SrGeSO6 (space group P312, No. 149) was studied in PBEsol, where its calculated smallest direct gap equals 3.932 eV.
Within r²SCAN, NaAlPH (space group P63mc) is found to have a calculated smallest direct gap of 3.377 eV.
Within HSE06, Ga3Al2P3Sb2 (space group Imm2, No. 44) (-1% biaxial strain in the (001) plane) is found to have a calculated smallest direct gap of 1.009 eV.
Within r2SCAN0, wurtzite-derived Zn3MoN4 (-1% biaxial strain in the (001) plane) is found to have a calculated smallest direct gap of 4.534 eV.